rVV10 predicts that Rh<sub>4</sub>Cr (space group No. 87) has a total magnetic moment per atom of 0.25 μ_B/atom.
DFT (r2SCAN) predicts that Pd<sub>5</sub>Sr<sub>2</sub>P<sub>2</sub> (space group No. 123) has an a-axis length of 4.264 angstrom and a unit-cell edge length c of 8.878 angstrom.
hybrid DFT (HSE06) predicts that ZnGdCsTe<sub>3</sub> (space group No. 63) has a calculated largest spacing between adjacent energy levels near the Fermi level of 1.884 eV, a calculated E<sub>gap</sub> (HOMO-LUMO) of 1.884 eV and a largest on-site spin moment of 7.051 μB. In experiments on ZnGdCsTe3 (Cmcm), the band gap is 2.12 eV (orthorhombic, approximate).
DFT (PBEsol) gives AgZnPd<sub>10</sub> (space group No. 12) an average volume per atom of 14.6 Å³ per atom.
DFT (r2SCAN) predicts that orthorhombic LiRb₂Sb (space group Cmcm) has a calculated band gap of 1.19 eV.
GFN1-xTB (tight binding) predicts that Se on the Si site in 2H-SiC (space group No. 186) (1/18 substitution) has a calculated E<sub>gap</sub> (HOMO-LUMO) of 1.243 eV.
hybrid DFT (HSE06) gives a (010)-oriented surface of Bi<sub>2</sub>In<sub>2</sub>Ba<sub>2</sub>P (space group No. 12) (slab thickness = 8.6 Å) a work function of 3.75 eV.
SevenNet-l3i5 (machine-learned potential) gives a (10-11)-oriented surface of Pd<sub>3</sub>Co<sub>2</sub> (space group No. 166) (slab thickness = 9.2 Å) an E<sub>surf</sub> of 1.35 J m⁻².
AK13 gives Zr<sub>2</sub>CuNaF<sub>11</sub> (space group No. 2) a largest on-site spin moment of 0.797 μB.
hybrid DFT (HSE06) gives the (11-20) surface of CaGeSeO6 (space group P312) (7.3 Å film) a calculated minimum direct band gap of 4.096 eV.
HISS predicts that a (100)-oriented surface of Al<sub>3</sub>Y<sub>2</sub>Si<sub>2</sub> (space group No. 12) (slab thickness = 5.0 Å) has a work function of 3.68 eV.
DFT (PBEsol) gives Ta2WMoP4 (space group P-6m2) a formation energy of -0.81 eV atom⁻¹.
TM gives Sn on the Zr site in Zr<sub>2</sub>Hf<sub>3</sub>C<sub>2</sub>N<sub>3</sub> (space group No. 12) (1/6 substitution) a near-Fermi-level density of states (DOS, window half-width ≈ 0.4 eV) of 0.242 states/eV per atom.
DFT (LDA) gives a (11-20)-oriented surface of AlGa<sub>3</sub>PAs<sub>3</sub> (space group No. 156) (slab thickness = 9.9 Å) a calculated minimum direct band gap of 1.416 eV.
DFT (LDA) predicts that a (100)-oriented surface of Si<sub>2</sub>C (space group No. 119) (slab thickness = 4.9 Å) has a near-Fermi-level density of states (DOS, window half-width ≈ 0.2 eV) of 0.346 states/eV per atom.
DFT (PBEsol) gives AlCo<sub>2</sub>Sc (space group No. 221) a formation energy of -0.48 eV atom⁻¹.